Computed values

the 180° domain wall on (010) in polar orthorhombic (Pca21) Hf₀.₁₂₅Zr₀.₈₇₅O₂ (tetragonal mode unchanged in sign across the wall, no offset between polar layers, one random occupation of a 216-site cell) was studied in HSE06 on r2SCAN+rVV10 geometries (remark: not checked against measurements; a lower form on the path isn't counted), where its wall energy equals 293 mJ/m².